Calculations on AlGaN2 (P3m1) (-1.5% uniaxial strain along [1-100], other dimensions held) with SevenNet-0 (machine-learned potential) yield a strain energy per atom of 2.679 meV per atom and an applied uniaxial stress (σ > 0 for tension) of -5.161 GPa.
Calculations on tetragonal Co₄Al₃Fe (P4/mmm, tetragonal) (under biaxial strain of +2% in the (100) plane) with rev-vdW-DF2 yield a mean density of states in a window of roughly ±0.2 eV centred on E_F of 0.365 states/eV per atom, a spin polarization near the Fermi level of 42.51 % and a maximum spin magnetic moment on a single atom of 2.785 μB.
Experimentally, unstrained Se (P3121) has an electronic permittivity of 6.6 (in the basal plane, crystalline, infrared). Experimentally, unstrained Se (trigonal, P3121) has a refractive index of 2.79 (single crystal, at 1060 nm, in the basal plane, 296 K). With PBE+D3(BJ), we obtain for trigonal selenium (P3₂21, trigonal) (under biaxial strain of +1% in the (0001) plane) (remark: doubtful) a mean electronic dielectric constant ε_∞ of 20.02 and a n_avg (long-wavelength limit, mean over directions) of 4.474.
Calculations on tetragonal EuBi₃ (P4/mmm, tetragonal) (keeping the EuSn₃ lattice) with optB88-vdW+U yield a mean density of states in a window of roughly ±0.4 eV centred on E_F of 0.506 states/eV per atom and a maximum spin magnetic moment on a single atom of 6.732 μB.
Experimentally, ZrO2 (P21/c) has a shear modulus of 97 GPa (monoclinic, polycrystal, extrapolated to zero porosity), a Young's modulus of 241 GPa (monoclinic) and a Poisson's ratio of 0.3 (monoclinic, ceramic). Experimentally, ZrO2 (phase not stated) has a longitudinal speed of sound of 7020 m/s (ceramic, sample density 5.70 g/cm3) and a transverse speed of sound of 3660 m/s (ceramic, sample density 5.70 g/cm3). Calculations on m-zirconia with PBEsol yield a G_VRH of 90.98 GPa, a Young's modulus E in the Hill approximation of 234.0 GPa, a ν (Hill average) of 0.286, a longitudinal sound velocity v_l (polycrystalline) of 7.191 km/s and an isotropic aggregate V_S of 3.938 km/s.
With LDA, we obtain for Co2PtPd (Pmmm) (-1.5% biaxial strain in the (001) plane) a total magnetic moment per atom of 1.06 μB/atom.
With PBEsol, we obtain for CoCu4 (P-1) a theoretical E_gap of 0.00 eV.
With PET-OMat-S (machine-learned potential), we obtain for tetragonal CoPdGeSi (P4mm, tetragonal) a G_VRH of 50.20 GPa, a Young's modulus E in the Hill approximation of 136.0 GPa, a ν (Hill average) of 0.355, a longitudinal sound velocity v_l (polycrystalline) of 5.261 km/s, an isotropic aggregate V_S of 2.495 km/s and a Debye characteristic temperature from elastic data of 349.3 K.
Calculations on tetragonal Pb₂CuWO₆ (I4/m, tetragonal) (ε_[001] = +1%, uniaxial) with PET-OMat-S (machine-learned potential) yield a strain energy per atom of 0.345 meV per atom and an applied uniaxial stress (σ > 0 for tension) of 0.794 GPa.
Calculations on SrSbBr (Fdd2) with PBEsol yield a ρ of 4.787 g cm⁻³, a nearest-neighbor distance averaged over all atoms of 3.026 Å, a lattice parameter a of 4.944 Å, a lattice parameter b of 10.20 Å, a c lattice constant of 15.93 Å and an average of the 8 shortest interatomic distances from the Sr site of 3.333 Å.
Calculations on Ge2SiC2 (R3m) with PBEsol yield a ΔE_f of 0.69 eV per atom.
Calculations on hexagonal MoPI (P-6m2, hexagonal) with rev-vdW-DF2 yield a total magnetic moment per atom of 0.32 μB/atom.
With MACE-MPA-0 (machine-learned potential), we obtain for rhombohedral Cu₂Sc₃GaO₈ (R-3m, rhombohedral) (under biaxial strain of -1.5% in the (11-20) plane) a strain energy per atom of 3.965 meV per atom and a ⟨σ_∥⟩ (tension positive) of -3.587 GPa.
Calculations on orthorhombic WTaIrPt (Pmm2, orthorhombic) with MACE-MPA-0 (machine-learned potential) yield a G_VRH of 114.9 GPa, a Young's modulus E in the Hill approximation of 305.6 GPa, a ν (Hill average) of 0.330, a longitudinal sound velocity v_l (polycrystalline) of 4.770 km/s, an isotropic aggregate V_S of 2.403 km/s and a Debye characteristic temperature from elastic data of 320.4 K.
Calculations on cubic ordered Ba₀.₇₅Ca₀.₂₅ (Pm-3m, cubic) with PBEsol (remark: doubtful) yield a mean density of states in a window of roughly ±0.2 eV centred on E_F of 1.709 states/eV per atom and an average electron speed at the Fermi level of 2.995 10⁵ m/s.
With PBEsol, we obtain for monoclinic CoNi₂GeSi₂ (Pm, monoclinic) an average volume per atom of 11.7 A^3/atom.
Calculations on NaLaRu2O6 (Amm2) with PBE yield a ΔE_f of -1.69 eV per atom.
Calculations on hexagonal BaPbP (P-6m2, hexagonal) with PBE yield a theoretical E_gap of 0.00 eV.
Calculations on spinel CuCrTiS₄ (Imma, orthorhombic) (under biaxial strain of -0.5% in the (100) plane) with LDA yield a total magnetic moment per atom of 0.42 μB/atom.
With PBE, we obtain for Ga4AlAsPSb3 (P1) a lattice parameter a of 7.302 Å, a lattice parameter b of 8.460 Å, a c lattice constant of 9.445 Å, a ρ of 4.845 g cm⁻³ and a nearest-neighbor distance averaged over all atoms of 2.533 Å.
With HSE06, we obtain for cubic Rb₂BiCuCl₆ (Fm-3m, cubic) a theoretical direct gap E_g,dir of 3.200 eV.
With PBEsol, we obtain for trigonal ordered Cd₀.₅Zn₀.₅S (P3m1, trigonal) (ε_[1-100] = -3.6%, uniaxial) an average volume per atom of 21.5 A^3/atom.
With CHGNet 0.3.0 (machine-learned potential), we obtain for cubic TaVCo₄ (F-43m, cubic) ([001] axis strained by -3.6%, remaining dimensions unchanged) a strain energy per atom of 14.57 meV per atom and an applied uniaxial stress (σ > 0 for tension) of -12.26 GPa.
Calculations on hexagonal Hf₃Co₂PtPb₃ (P-6, hexagonal) with PBE yield a maximum spin magnetic moment on a single atom of 0.000 μB.